Computed values

compound & system & functional & remark & P-Ge distance at the transition state (a bond that the reaction forms) [Å] & Si-Cl distance at the transition state (a bond that the reaction forms) [Å] & P-Si distance at the transition state (a bond that the reaction breaks) [Å] & Ge-Cl distance at the transition state (a bond that the reaction breaks) [Å] & lower bound on the transition state's imaginary frequency [cm-1] \\
\hline
Ge(110) surface covered with adsorbed chlorine & reaction P(SiH3)3(g) + Cl* → P(SiH3)2* + SiH3Cl(g) (exchange with a surface group; the two bonds swap partners) at a surface Ge atom, 1.36 nm² cell & r²SCAN+rVV10 & includes the strain of a crowded layer & 2.48 & 2.28 & 2.58 & 2.69 & 127 \\